Calculated properties

Q: What does VASP (HSE06 single points, Freysoldt) give for HfO2 containing four-coordinated fluorine next to strontium at a relative chemical potential Δμ(O) of −1.6 eV (remark: Fermi level 2 eV below the conduction edge)?
A: The formation energy is 0.400 eV.